With HSE06 on r2SCAN+rVV10 geometries, we obtain for a vacuum-separated HfO₂ (001) slab containing 8 cation planes and constructed from the tetragonal structure (space group P42/nmc) (top and bottom surfaces each with 2 H₂O added per 25 Å², Miller indices of the 3.6 × 3.6 × 5.2 Å cell) (remark: this method missed its lab check; it may have no barrier to the lower form; sensitive to the arrangement of H; only metastable; the k-mesh can miss a band edge) an ionization energy from the bulk VBM averaged over both surfaces of 7.46 eV.
Calculations on a surface N atom (bonded to 3 Si, and to Hf of the adsorbate; 2.1 Å below the adsorbate-free surface's top heavy atom) beside the adsorbed product of the step N-H* + HfCl4 → N-HfCl3* + HCl on amorphous Si₃N₄ with areal densities of 4.3 × 10¹⁴ NH₂/cm² and 4.3 × 10¹⁴ NH/cm² (areal coverage of 0.86 per square nanometer) with r2SCAN+rVV10 (remark: one small patch, and a learned potential made the glass; the surface is metastable, as it has a lower form; the product may have lower forms) yield a smallest bond length d(N–Si) of 1.77 angstrom, a longest N–Si bond of 1.79 angstrom and a surface–adsorbate N–Hf bond length of 2.67 angstrom.
Calculations on the Cu(Zn)–V(Zn) pair in zinc oxide (charge -2, spin 1/2, about Cs symmetry, nucleus: Zn with 4 O at 1.95 to 1.98 Å, 3.23 Å from the atom with the most spin, mean of 2 alike) with DD-PBE0 on HSE06 geometries (remark: the isotropic part lacks core polarization) yield a ⁶⁷Zn isotropic hyperfine interaction A_iso of -1.05 MHz and a ⁶⁷Zn anisotropic hyperfine constant b (A∥ = a + 2b) of 0.08 MHz.
With B2GP-PLYP-D3(BJ)//ωB97X-D3(BJ), we obtain for the Si(CF₃)⁻ + H dissociation channel of electron attachment to an isolated SiH(CF₃) molecule (remark: not checked against measurements) an Eth (thermochemical, 0 K) of 1.35 eV.
With rev-vdW-DF2, we obtain for the reaction RuO(PhEt)* → Ru(PhEt)* + O* on Ru(10-11) (PhEt: ethylbenzene) a d(Ru–O) at the transition state for the bond being cleaved of 2.40 angstrom, a magnitude of the imaginary frequency at the transition state in the rigid-slab approximation of 207 cm⁻¹, a total net Bader charge of the adsorbed species in the TS geometry of -0.97 e and a ΔZPE‡ (forward) of 0.04 eV.
Calculations on an O atom (bonded to 1 In, 1 Ga and 1 Zn; 3.41 Å from the defect) at an O vacancy (charge 0; the missing O was bonded to 1 In, 1 Ga and 1 Zn; nearest metals Ga at 1.6 Å, In at 2.4 Å, Zn at 2.5 Å, Zn at 2.8 Å and In at 3.0 Å) in amorphous InGaZnO4 (cooled at 270 K/ps) with LAK on r2SCAN geometries (remark: such values missed their lab check; a learned potential made the glass; it may ionize in a larger cell) yield a nuclear quadrupole coupling constant C_Q of ¹⁷O of 4.60 MHz.
With optB88-vdW//r2SCAN+rVV10, we obtain for the reaction O-H* + Ru(EtCp)2 → O-Ru(EtCp)* + EtCpH (Ru(EtCp)2 = bis(ethylcyclopentadienyl)ruthenium) at a full inhibitor layer of acetylacetone (enol) (bound by Hacac + OH* → C5H7O2* + H2O; 3.1 per nm²), less one molecule per cell, on non-crystalline Ta₂O₅ with 4.7 surface OH groups per square nanometer (1.27 nm² supercell) (remark: not checked against measurements; a lower path may exist; one patch of a glass that a learned potential made; the slab has a lower form) a saddle-point energy relative to the isolated reactants of 0.94 eV, an activation barrier relative to the adsorbed state of 2.31 eV and a change in transition-state energy due to the inhibitor (inhibited − uninhibited, most favorable site on each) of 1.10 eV.
With hybrid DFT (HSE06), we obtain for an As(N) center in aluminum nitride (charge +3, spin 1/2, about C1 symmetry, nucleus: Al with 4 N at 1.87 to 1.97 Å, 3.13 Å from the atom with the most spin) (remark: the isotropic part lacks core polarization) an aluminum-27 A-tensor principal value closest to zero of 8.65 MHz, an intermediate-magnitude principal component of A(²⁷Al) of 9.21 MHz and a ²⁷Al principal hyperfine constant Aii (largest in magnitude) of 12.5 MHz.
Calculations on MnP-type nickel monosilicide (space group Pnma, #62) with RPBE + Boltzmann transport (remark: the same calculation in r2SCAN missed its lab check) yield an electron mean free path λ along a at 295 K, from the ρλ product and the phonon-limited resistivity of 11.1 nm, an EMFP at 295 K, ∥ b (ρλ product / phonon-limited resistivity) of 12.2 nm, an electron mean free path λ along c at 295 K, from the ρλ product and the phonon-limited resistivity of 14.1 nm, a current-weighted electron MFP along a at 295 K of 11.8 nm, an electron mean free path along [010], weighted by contribution to the current, at 295 K of 13.0 nm and a current-weighted electron mean free path along the c axis at 295 K of 14.4 nm.
With ωB97M(2)//PBE0-D3(BJ), we obtain for the gas-phase reaction Si(CH3)3(OC(CF3)(CHC(CF3)(O))) → Si(CH3)3(OC(CF3)(CHCO)) + CF3 (remark: not checked against measurements) a 298 K enthalpy of reaction of 349.4 kJ mol⁻¹.
Calculations on the reaction O-SiH(NMe2)2* → O-SiH(NMeCH2)* + HNMe2 (hydrogen transfer between ligands; following O-H* + SiH(NMe2)3 → O-SiH(NMe2)2* + HNMe2; the grafted Si is bonded to one O of the surface) on amorphous SiO2 with 4.1 OH per nm² (1.45 nm² cell) with ωB97M-V//r2SCAN+rVV10 with a CCSD(T) cluster correction (remark: not checked against measurements; one patch of a glass that a learned potential made) yield an activation energy barrier (Ea) of 2.71 eV.
Calculations on Al-substituted rutile TiO₂ (8-f.u. supercell, 2 Al_Ti, 1 oxygen vacancy) (lowest arrangement found, (110) film strained 50% of the way to the lattice of SnO2, space group P1, the ideal rutile cell's axes a ≤ b, single domain at 0 K and fixed strain) with DFT (PBEsol) (remark: the same calculation in r2SCAN+rVV10 missed its lab check; functionals disagree on whether it's polar; the field probably drives it into or near another form; the cell is polar, so this may be a frozen ferroelectric's response; its symmetry isn't settled; undoped rutile TiO2 comes out much too soft) yield an out-of-plane dielectric constant between fields of ±1 MV/cm of 129, an induced OOP polarization at 1 MV/cm (dielectrically stiffer sense) of 3.50 μC/cm² and a stored energy density at an out-of-plane field of 1 MV/cm in the stiffer direction of 1.66 J/cm³.
With rev-vdW-DF2//r2SCAN+rVV10, we obtain for the reaction RuCpEt(CO)2 → Ru(C5H5)(CO)2* + Et* (RuCpEt(CO)2 = dicarbonyl(cyclopentadienyl)(ethyl)ruthenium) on bare C54-TiSi2(001) (1.57 nm² cell) (remark: r2SCAN+rVV10 missed its lab check on barriers; a higher saddle may lie on the way; the slab has a lower form) a saddle-point energy relative to the isolated reactants of -1.39 eV.
Calculations on the first TS of Si-N bond scission by the HF₂⁻ ion in aqueous solution (Si(NH₂)F₂-NH₂ cluster model of silicon nitride) (3 further explicit waters, etchant at 1 mol/L, associative path; at this point: Si-F forms) with ωB97M-V/SMD//B3LYP-D4 yield a Wiberg index of the scissile Si–N bond to the leaving group of 0.83, an intrinsic atomic orbital (IAO) charge on the Si center of 1.97 e, an IAO partial charge of the leaving nitrogen atom of -1.04 e and a Wiberg index of the developing Si···F bond of 0.03.
With HSE06 on r2SCAN+rVV10 geometries, we obtain for a freestanding MgO thin film with (210) surfaces and 9 cation layers derived from the Fm-3m rocksalt structure (clean slab) (remark: not checked against measurements) an E_surf (mean of both faces) of 1.73 J m⁻², an energy relative to the bulk rock salt (Fm-3m) phase of 470.6 meV per cation and an absolute vacuum-level difference between the two surfaces of 0.00 eV.
With transition-state theory on rev-vdW-DF2//r2SCAN+rVV10 (no better than guessing on published processes), we obtain for the initial uptake of bis(ethylcyclopentadienyl)ruthenium after the inhibitor bis(dimethylamino)dimethylsilane (100 Pa; a full layer wherever it stays) on clean Ru(0001) compared with amorphous Ta₂O₅ with an OH density of 4.7 nm⁻² (precursor supplied at 10 Pa) (remark: this method missed its lab check on sticking probabilities; first steps on ideal surfaces, not a film's selectivity; one patch of a glass that a learned potential made; the slab has a lower form; this approach missed its lab check on selectivity; uptake on Ru(0001) is rough) a log10 of the Ru(0001)/Ta₂O₅ uptake rate ratio at 150 °C of 63.6.